formula & space group & case & functional & remark & result & measured \\
\hline
La8RuPd2 & C2/m & - & r²SCAN & - & field gradient Vzz (Ru) -2.31 ×10²¹ V/m²; field gradient's asymmetry (Ru) 0.55; quadrupole coupling size (Ru) 25.7 MHz; highest NQR line (Ru) 7.31 MHz; field gradient Vzz (Pd) 8.82 ×10²¹ V/m²; field gradient's asymmetry (Pd) 0.24 & - \\
SrPd2O4 & I4_1/a & - & r²SCAN & - & Curie temperature 280 K & - \\
Ni15CuAl4 & P4/mmm & - & r²SCAN + spin-orbit coupling & - & magnetic anisotropy constant 0.0066 MJ/m³; magnetic anisotropy energy 0.0006 meV per magnetic atom & - \\
hexagonal Na3Sb & P6_3/mmc & - & revTPSS & - & lattice constant a 5.363 Å; lattice constant c 9.536 Å & a = 5.36, c = 9.5 Å (α, hexagonal) \\
CoPt2 & Cmcm & - & r²SCAN & - & mean Bader basin volume (Co) 10.0 Å³; mean Bader basin volume (Pt) 16.3 Å³ & - \\
Mg2AuAlSe4 & I-42m & - & r²SCAN+rVV10 & - & quadrupole coupling size (Au) 104 MHz; highest NQR line (Au) 51.9 MHz & - \\
SrIrIn6 & Pmma & iridium-193 Mössbauer spectra & r²SCAN & - & quadrupole splitting (Ir) -0.86 mm/s; field gradient Vzz (Ir) -5.19 ×10²¹ V/m²; field gradient's asymmetry (Ir) 0.69 & - \\
CaCo2P2 & I4/mmm & - & r²SCAN + spin-orbit coupling & - & orbital moments (spins along c, Co) 0.023 μB; orbital moments (spins along a, Co) 0.012 μB & - \\
CaCrO4 & I41/amd & O vacancy, in the growth that favours it most & r²SCAN with HSE06 band edges & further charges may be stable & formation energy with Fermi level at valence band top (charge +2) -2.37 eV; formation energy with Fermi level at valence band top (charge +1) -0.54 eV & - \\
RhIr & P4/mmm & 193Ir Mössbauer spectrum & r²SCAN & - & quadrupole splitting (Ir) 0.27 mm/s; field gradient Vzz (Ir) 1.75 ×10²¹ V/m²; field gradient's asymmetry (Ir) 0.00 & - \\
Co3Pt2Ga8 & Cmmm & - & r²SCAN & - & field gradient Vzz (Pt) -7.38 ×10²¹ V/m²; field gradient's asymmetry (Pt) 0.21 & - \\
CuMg2IrO6 & P2_1/c & - & r²SCAN+U & - & field gradient Vzz (Ir) 17.2 ×10²¹ V/m²; field gradient's asymmetry (Ir) 0.83; quadrupole coupling size (Ir) 339 MHz; highest NQR line (Ir) 188 MHz & - \\